DFT results

Formula; Case; Functional; Remark; Isotropic hyperfine parameter a for ²⁷Al [MHz]; b(²⁷Al) = (A∥ − A_iso)/2 [MHz]
wurtzite AlN; calcium–yttrium complex (Ca_Al–Y_Al), charge +1, spin 1, about Cs symmetry, nucleus: Al with 4 N at 1.85 to 1.90 Å, 1.9 Å from the atom with the most spin, mean of 2 alike; PBEsol on HSE06 geometries; the isotropic part lacks core polarization; -9.48; 0.22